Computed values

- Sc2CrPt9 (P4/mmm), neutral B interstitial, 24-atom cell: PBEsol+DMFT largest lasting moment of a d shell in the paramagnet 4.022 μB, largest instantaneous moment of a d shell 4.162 μB
- α-AgAlO2, Ru_Al defect, sublattice concentration 1/7: revTPSS net spin moment of the cell 1 μB, largest spin moment on one atom 0.843 μB
- SrLa4Te5 (I4/mmm), (100) surface, 9.1 Å film: r2SCAN calculated band gap 0.00 eV
- Zr2NiS4 (Cm, no. 8), (010)-oriented surface, film 5.5 angstroms in thickness: r²SCAN+rVV10 electron affinity 4.43 eV